| crystal | space group | system | functional | remark | result | measured |
|---|---|---|---|---|---|---|
| Ba₂TiSnO₆ | Fm3̄m, cubic | - | HSEsol | - | calculated min. direct gap 4.464 eV | - |
| VGe₂ (vanadium digermanide) | I4/mmm, tetragonal | - | r²SCAN+D3(BJ)-ATM | - | mean density of states in a window of roughly ±0.2 eV centred on EF 0.403 states/eV per atom; average electron speed at the Fermi level 5.205 10⁵ m/s | - |
| K₃Zn₂F₇ | I4/mmm, tetragonal | - | HSE06 | - | calculated min. direct gap 7.806 eV; optical transition energy (median) 17.81 eV | - |
| GeH₃BCl₅NSi | P2₁/m, monoclinic | under 3 GPa pressure | HSE06+D3 | - | largest Si–ligand distance in the first coordination shell 1.698 Å; relative change in volume ΔV/V0 -19.94 % | - |
| stannite-type CuMn₂InSe₄ | I4̄2m, tetragonal | uniaxially strained by +1% along [110], zero transverse strain | r²SCAN+rVV10 | - | me* 0.23 m_e | - |
| γ-titanium aluminide | - | -1% uniaxial deformation along [001] | r2SCAN | - | mean density of states in a window of roughly ±0.2 eV centred on EF 0.794 states/eV per atom; average electron speed at the Fermi level 4.078 10⁵ m/s; strain energy per atom 0.725 meV/atom; uniaxial stress (+ tensile, − compressive) -1.482 GPa | - |
| NbNi₂Al₅ | I4/mmm, tetragonal | - | PBEsol+DMFT | - | largest long-lived d-shell local moment in the paramagnetic state 0.073 Bohr magnetons; largest instantaneous d-shell moment m_inst 1.693 Bohr magnetons; quasiparticle mass enhancement 1.085 | - |
| ordered Mg₀.₈Hg₀.₂O | C2/m, monoclinic | - | r2SCAN | - | me* 0.34 m_e | - |
| MnC₁₈N₅H₁₆O₄ | P1̄, triclinic | - | r²SCAN+rVV10 | - | me* 2.67 m_e | - |
| CsTcBr6 | R-3m | on the lattice of CsTcCl6 | LDA | - | mean density of states in a window of roughly ±0.2 eV centred on EF 0.677 states/eV per atom | - |
| BaSrMg₅Au₅ | Pmmm, orthorhombic | - | BEEF-vdW | doubtful: it includes the strain energy of another functional's geometry | E_form -0.52 eV atom⁻¹ | - |
| V₂Os | P3̄m1, trigonal | - | SevenNet-l3i5 (machine-learned potential) | - | E_form -0.33 eV atom⁻¹ | - |
| WMoTe4 | Amm2 | - | rev-vdW-DF2 | - | mean atomic volume 26.1 Å3/atom | - |
| Mg₂C₃ (magnesium sesquicarbide) | Pnnm, orthorhombic | - | LMBJ | doubtful | harmonic mean of the directional hole effective masses 1.422 m_e | - |
| Al (aluminum) | Pm3̄n, cubic | - | OFR2 | - | mean density of states in a window of roughly ±0.2 eV centred on EF 0.398 states/eV per atom | - |
| Ca2NCl | R-3m | +4.5% shear strain between [1-100] and [11-20] | TPSS | - | strain energy per atom 5.727 meV/atom; shearing stress (τ) 2.102 GPa | - |
| In₂Al₂Ga₂Te₅Se | Cm, monoclinic | +1.5% uniaxial deformation along [010] | HSE06+D3 | - | calculated min. direct gap 1.620 eV; strain energy per atom 1.232 meV/atom; uniaxial stress (+ tensile, − compressive) 0.871 GPa | - |
| SnBrI | Pnma, orthorhombic | +1.5% isotropic strain within the (001) plane | LAK | - | me* 0.47 m_e | - |
| ordered Sn₀.₅Si₂.₅N₄ | I4̄, tetragonal | lattice fixed to that of GeSi₅N₈ | PBEsol | without LO-TO splitting | maximum zone-center phonon frequency (no LO-TO splitting) 1043 cm^-1 | - |
| CuCr₂Se₄ | Fd3̄m, cubic | -0.75% uniaxial deformation along [111] | PBEsol | - | mean density of states in a window of roughly ±0.4 eV centred on EF 0.347 states/eV per atom; spin polarisation of the electronic states near the Fermi level 66.91 %; maximum local spin moment 2.757 Bohr magnetons; strain energy per atom 0.308 meV/atom; uniaxial stress (+ tensile, − compressive) -0.638 GPa | unstrained CuCr2Se4 (spinel, Fd-3m): ordered moment = 2.3179 μB (for Cr, 298 K, B site) |
| ZnSnBi₂ | I4̄2d, tetragonal | - | PET-OMAD-S (machine-learned potential) | - | compression modulus 39 GPa | - |
| In₄P₂BiSb | Pmm2, orthorhombic | - | revTPSS | - | E_form 0.01 eV atom⁻¹ | - |
| SrPb₂Te₃ | P3̄m1, trigonal | - | r2SCAN | - | compression modulus 40 GPa | - |
| Sr₂Li₂STeF₂ | P4mm, tetragonal | - | HSE06+BSE | - | optical transition energy (median) 6.015 eV | - |
| Al₅C₃N | P6₃mc, hexagonal | - | HSE06 | - | calculated min. direct gap 2.484 eV | - |
| C₅H₄Br₂OS₂ | C2/c, monoclinic | - | HSE06+D3(BJ) | - | calculated bandgap 3.67 eV | - |
| ScVIr₆ | P4/mmm, tetragonal | - | PET-OMat-S (machine-learned potential) | - | Voigt–Reuss–Hill shear modulus 154.0 GPa; Hill-averaged Young's modulus 386.7 GPa; elastic stiffness c11 467.0 GPa; elastic stiffness c12 108.8 GPa; elastic stiffness c13 204.6 GPa; elastic stiffness c33 406.6 GPa | - |
| ZrTa3Pt2Ge4 | Cm | -0.5% uniaxial strain along [001] | r2SCAN | - | calculated bandgap 0.00 eV | - |
| ordered W₀.₅Mo₀.₅S₂ | Cmm2, orthorhombic | - | vdW-DF3-opt1 | - | mean atomic volume 18.0 Å3/atom | - |
| SnTe₂ (tin ditelluride) | R3̄m, rhombohedral | - | vdW-DF-cx | - | mean atomic volume 31.7 Å3/atom | - |
| Ba₂CaTe₃ | P3̄m1, trigonal | - | SevenNet-0+D3(BJ) (machine-learned potential) | - | lowest ω_opt(Γ) (< 0 if imaginary) 53.20 cm^-1 | - |
| Sc₂Co₃Ga | R3̄m, rhombohedral | - | MACE-MPA-0 (machine-learned potential) | - | Voigt–Reuss–Hill shear modulus 45.35 GPa; Hill-averaged Young's modulus 121.3 GPa; elastic stiffness c11 207.1 GPa; elastic stiffness c12 93.17 GPa; elastic stiffness c13 83.00 GPa; elastic stiffness c33 188.1 GPa | - |